First-principles data

| formula | symmetry | method | volume [Å³/atom] |
|---|---|---|---|
| hexagonal La₃Mg₄Ag₂ | P6̄2m | r²SCAN | 27.3 |
| hexagonal Zr₂Ti | P6̄2m | r²SCAN | 21.5 |